At the r2SCAN molecular dynamics level, a lattice O atom given an initial recoil energy in indium gallium zinc oxide (layered, Ga/Zn-ordered structure, axes b < a < c, bonded to 1 Ga and 3 In, 182-atom cell at 0 K, kicked about 3° off [010], 43° from pointing at a bonded neighbour, on a line that passes 0.2 Å from the O atom 3.3 Å ahead) (remark: this method missed its lab check in oxides; may be off, as a trajectory didn't conserve energy well; may depend on the k-points and the cell's size; from the kinematics of one head-on collision with a free atom) shows a kinematic threshold energy Eth of incident Xe ions for any lasting lattice damage of 38.7 eV and a threshold electron energy for any lasting knock-on damage of 99.7 keV.